DFT results

We ran r²SCAN on r²SCAN+rVV10 geometries on an F atom (bonded to Ru of the surface; one of 2 alike) of reacted XeF2 (split into Xe (on Ru) and 2 × F (on Ru)) on 0.25 ML O(hcp)/Ru(0001)-(2×2) (surface coverage 0.99 nm⁻²) (remark: other products may be lower) and found that its atoms-in-molecules (AIM) charge on F in the ground state is -0.60 e, its net Bader charge of the core-ionized fluorine atom, core-hole charge included is 0.00 e and its extra electrons in the adsorbate's Bader volumes with the core hole relative to the ground state (overestimate of charge transfer) is 0.42.
When wurtzite Ga0.75Sc0.25N with In on 4.17% of the cation sites (stress-free, one quasi-random Ga34Sc12In2N48 cell, uniform polarization reversal through the layered hexagonal structure) is calculated with r²SCAN+rVV10, the mean anion–cation relative displacement is 1.221 Å and the average effective charge carried by an anion during switching is -3.00 e.
We ran transition-state theory with Eckart tunneling on r²SCAN-D4//ωB97X-D3(BJ) on the vapor-phase exchange reaction of In(CH<sub>3</sub>)<sub>3</sub> with SiH<sub>3</sub>N(CH<sub>3</sub>)<sub>2</sub> yielding In(N(CH<sub>3</sub>)<sub>2</sub>)(CH<sub>3</sub>)<sub>2</sub> and SiH<sub>3</sub>CH<sub>3</sub> (remark: not checked against measurements) and found that its log10 of the bimolecular rate constant in cm³/(molecule·s) at 100 °C (high-pressure limit) is -24.9, its log10 of the bimolecular rate constant in cm³/(molecule·s) at 200 °C (high-pressure limit) is -23.1, its log10 of the bimolecular rate constant in cm³/(molecule·s) at 300 °C (high-pressure limit) is -21.9 and its log10 of the bimolecular rate constant in cm³/(molecule·s) at 400 °C (high-pressure limit) is -21.1.
When B–O bond cleavage in the borosilicate glass cluster model [B(OH)F<sub>2</sub>-OSiH<sub>3</sub>]⁻ by HF<sub>2</sub>⁻ in aqueous solution (3 extra explicit H2O, [etchant] = 1 M, dissociative mechanism) is calculated with ωB97M-V/C-PCM//B3LYP-D4 (remark: this method missed its lab check; continuum solvation is poor at so high a charge; rough, as its top isn't a saddle), the Gibbs free energy barrier at 25 °C (largest rise from the reactants or any preceding minimum) is 95.7 kJ mol⁻¹ and the common logarithm of the transition-state theory (TST) rate per bond per second in 1 molar etchant at 25 °C is -4.0.